DFT results

| compound | case | functional | remark | zinc-67 quadrupolar coupling C_Q [MHz] |
|---|---|---|---|---|
| amorphous form of InGaZnO4 | Zn atom (bonded to 5 O; 3.82 Å from the defect) at interstitial H (charge -1; as H on metal; nearest metals In at 1.9 Å, In at 1.9 Å, Ga at 2.8 Å, Ga at 2.8 Å and Zn at 3.2 Å) | HSE06 on r²SCAN geometries | such values missed their lab check; a learned potential made the glass; usually not the lowest form at this charge; includes a lasting rearrangement of the glass | 18.5 |
| non-crystalline In-Zn oxide of metal composition In:Zn = 1:5 | Zn atom (bonded to 4 O; 3.02 Å from the defect) at an O vacancy (charge 0; the missing O was bonded to 4 Zn; nearest metals Zn at 1.7 Å, Zn at 1.9 Å, Zn at 2.1 Å, Zn at 2.8 Å and Zn at 2.9 Å) | HSE06 on r²SCAN geometries | such values missed their lab check; a learned potential made the glass; it may ionize in a larger cell | 12.6 |